Simulation summary

Task: estimate the rev-vdW-DF2 result for the reaction N2H4* → 2 NH2* on Ir(111) precovered with 2.9 PF3 per nm² (1.03 nm² cell) (remark: the barrier may be too low, as DFT didn't follow the whole path).
Answer: transition-state N–N bond length for the bond being broken 1.95 Å, absolute value of the transition-state imaginary frequency, frozen slab 241 cm-1, Q_ads^TS (Bader, net) 0.04 e and zero-point energy contribution to the forward activation barrier -0.10 eV

Q: What does PBEsol ΔSCF on r2SCAN+rVV10 geometries give for a surface Si atom (bonded to 3 N, and to F of the adsorbate; 0.2 Å below the adsorbate-free surface's top heavy atom) beside reacted CF4 (split into CF2 (on N) and 2 × F (on Si)) on bare (0001) face of beta-Si3N4 (surface coverage 0.67 nm⁻²) (remark: its lab check passed, but had no case like this; the surface is metastable, as it has a lower form; other products may be lower)?
A: The Si 2p3/2 core-level binding energy (CLBE, from the surface's pre-adsorption vacuum level, aligned to one measured peak) is 106.63 eV and the Si 2p3/2 binding energy shift relative to the substrate peak is -0.10 eV.